{"compound": "WFeO4", "space_group": "Cmmm, no. 65", "method": "r2SCAN+U", "mean Bader basin volume (Fe) [Å³]": 7.6, "mean Bader basin volume (W) [Å³]": 9.7, "mean Bader basin volume (O) [Å³]": 12.1}
{"compound": "LaRh5Ge2", "space_group": "Immm", "method": "r2SCAN meta-GGA", "bulk modulus [GPa]": 171}
{"compound": "kasolite (PbUSiO6·H2O)", "method": "r2SCAN meta-GGA", "elastic constant (C11) [GPa]": 90.3, "elastic constant (C12) [GPa]": 41.8, "elastic constant (C13) [GPa]": 28.0, "elastic constant (C22) [GPa]": 164, "elastic constant (C23) [GPa]": 52.8, "elastic constant (C33) [GPa]": 154}
{"compound": "C10H6I2", "space_group": "Cc", "method": "r2SCAN+rVV10", "bulk modulus [GPa]": 11}
{"compound": "Mn2CuO6", "space_group": "P-31m, no. 162", "method": "r2SCAN+U+rVV10", "energy above hull [meV/atom]": 179, "density [g/cm³]": 4.81}
{"compound": "TiNi4GeO8", "space_group": "F-43m, no. 216", "method": "HSE06 hybrid DFT", "sizes of the largest moments within atomic spheres (Ni) [μB]": 1.71}
{"compound": "NaCr5Se8", "space_group": "C2/m", "method": "r2SCAN meta-GGA", "energy above hull [meV/atom]": 15, "cohesive energy [eV/atom]": 3.66, "density [g/cm³]": 5.05}
{"compound": "AlRu10Nb5B4", "space_group": "P4/m, no. 83", "method": "r2SCAN meta-GGA", "quadrupole coupling size (B) [MHz]": 0.158, "highest NQR line (B) [MHz]": 0.082}
{"compound": "HfNiIrPt", "space_group": "Pmmm", "method": "r2SCAN meta-GGA", "net moment [μB per atom]": 0.17}
{"compound": "MgNiSn4", "space_group": "I4/mcm", "method": "r2SCAN meta-GGA", "volume [Å³ per atom]": 22.4}
{"compound": "KNb3O12Se2", "space_group": "Pbcm, no. 57", "method": "r2SCAN meta-GGA", "mean Bader charge (K) [e]": 0.90, "mean Bader charge (Nb) [e]": 2.90, "mean Bader charge (Se) [e]": 2.16, "mean Bader charge (O) [e]": -1.16}
{"compound": "CuNi3Ge2", "space_group": "Imma, no. 74", "method": "r2SCAN meta-GGA", "plasma frequency [eV]": 4.71, "rms Fermi velocity [×10⁵ m/s]": 4.74, "resistivity times mean free path [×10⁻¹⁶ Ω m²]": 11.2, "lowest plasma frequency [eV]": 4.37, "highest plasma frequency [eV]": 5.18, "resistivity times mean free path along best axis [×10⁻¹⁶ Ω m²]": 9.50}
{"compound": "Na2HgHF6", "space_group": "Pnnm, no. 58", "method": "r2SCAN meta-GGA", "electron density of states mass [m_e]": 9.4, "effective density of conduction states at 300 K [per cm³]": 7.3e+20, "distance to the next conduction band of its spin [eV]": 0.00, "distance to the conduction bottom of the other spin [eV]": 3.24, "hole mass [m_e]": 19, "hole density of states mass [m_e]": 8.8}
{"compound": "ZnZrHf2", "space_group": "P4mm, no. 99", "method": "r2SCAN meta-GGA", "width of hyperbolic range [eV]": 0.00, "mean interband ε2 from 800 to 2500 nm": 34}
{"compound": "C2H5N9Te", "space_group": "P21/c, no. 14", "method": "r2SCAN+rVV10", "mean Bader basin volume (C) [Å³]": 10.2, "mean Bader basin volume (H) [Å³]": 6.4, "mean Bader basin volume (N) [Å³]": 13.8, "mean Bader basin volume (Te) [Å³]": 19.4}
{"compound": "Na2TeBr6", "space_group": "R-3, no. 148", "method": "r2SCAN+rVV10", "shear modulus [GPa]": 7.6, "Young's modulus [GPa]": 19.3, "Poisson ratio": 0.27, "density [g/cm³]": 3.94, "hydrostatic bulk modulus [GPa]": 13.3, "universal anisotropy index": 0.82}
{"compound": "Tl3KCl4", "space_group": "Cmmm, no. 65", "method": "r2SCAN + SOC", "valence spin splitting [meV]": 0.00, "valence spin splitting coefficient α [eV Å]": 0.00, "conduction spin splitting [meV]": 0.00, "conduction spin splitting coefficient α [eV Å]": 0.00}
{"compound": "InBO2", "space_group": "P41, no. 76", "method": "r2SCAN meta-GGA", "gap slope with pressure [meV/GPa]": -116, "computed gap slope with log volume [eV]": 2.08, "computed least direct gap slope with log volume [eV]": 2.11, "hydrostatic bulk modulus [GPa]": 18.0}
{"compound": "Zn2PtMgSr", "space_group": "Imm2, no. 44", "method": "r2SCAN meta-GGA", "remark": "metallic, and in good metals electrons carry most of the heat", "bulk over shear modulus": 2.51, "longitudinal sound speed [km/s]": 3.61, "transverse sound speed [km/s]": 1.84, "mean sound speed [km/s]": 2.06, "Debye temperature [K]": 222, "minimum lattice thermal conductivity [W/(m K)]": 0.53}
{"compound": "In11Pd6Y5", "space_group": "Cmmm, no. 65", "method": "r2SCAN meta-GGA", "states at the Fermi level per eV per atom of its element (Y 4d)": 0.52, "states at the Fermi level per eV per atom of its element (Pd 4d)": 0.18, "states at the Fermi level per eV per atom of its element (In 5s)": 0.041, "states at the Fermi level per eV per atom of its element (In 5p)": 0.25}
{"compound": "ZrO2", "space_group": "P4/n, no. 85", "method": "r2SCAN meta-GGA", "mean Bader charge (Zr) [e]": 2.68, "mean Bader charge (O) [e]": -1.34}
{"compound": "AuPuO5", "space_group": "P-1", "method": "r2SCAN meta-GGA", "distance to the next valence band of its spin [eV]": 0.08}
{"compound": "Heusler GaPd2Sc", "method": "r2SCAN meta-GGA", "nearest neighbours (Pd–Ga) [Å]": 2.74, "nearest neighbours (Sc–Pd) [Å]": 2.74}
{"compound": "Cu3S2", "space_group": "P-421m, no. 113", "method": "r2SCAN meta-GGA", "site moments (S) [μB]": 0.10}
{"compound": "Au4MgCa", "space_group": "P6/mmm, no. 191", "method": "r2SCAN meta-GGA", "absorption of a small sphere in water (400 to 700 nm) [μm²/μm³]": 33, "absorption of a small sphere in water (700 to 1350 nm) [μm²/μm³]": 5.7}
{"compound": "La3Pt8Sn", "space_group": "R3m", "method": "r2SCAN meta-GGA", "volume [Å³ per atom]": 19.8}
{"compound": "GaIrCo2", "space_group": "F-43m, no. 216", "method": "r2SCAN meta-GGA", "mean Bader charge (Co) [e]": 0.27, "mean Bader charge (Ir) [e]": -1.14, "mean Bader charge (Ga) [e]": 0.60}
{"compound": "Mn5B6", "space_group": "Cmmm, no. 65", "method": "r2SCAN meta-GGA", "shear modulus [GPa]": 190, "Young's modulus [GPa]": 453, "Poisson ratio": 0.19, "density [g/cm³]": 6.24, "hydrostatic bulk modulus [GPa]": 244, "universal anisotropy index": 0.10}
{"compound": "CaNa2TeS4", "space_group": "Imma, no. 74", "method": "r2SCAN shifted to the HSE06 gap", "refractive index at 589 nm (along a)": 3.64, "refractive index at 589 nm (along b)": 3.10, "refractive index at 589 nm (along c)": 3.33}
{"compound": "AlGa3Rh2Sc2", "space_group": "Cm, no. 8", "method": "r2SCAN meta-GGA", "reflectance (450 nm) [%]": 46, "reflectance (550 nm) [%]": 49, "reflectance (633 nm) [%]": 55, "reflectance (650 nm) [%]": 56}
{"compound": "GaPd2Y", "space_group": "R-3m, no. 166", "method": "r2SCAN meta-GGA", "mean Bader charge (Y) [e]": 1.76, "mean Bader charge (Pd) [e]": -0.98, "mean Bader charge (Ga) [e]": 0.21}
{"compound": "RbCaCO3F", "space_group": "P-62m, no. 189", "method": "r2SCAN meta-GGA", "mean Bader basin volume (Rb) [Å³]": 25.2, "mean Bader basin volume (Ca) [Å³]": 11.5, "mean Bader basin volume (C) [Å³]": 3.5, "mean Bader basin volume (O) [Å³]": 16.1, "mean Bader basin volume (F) [Å³]": 17.5}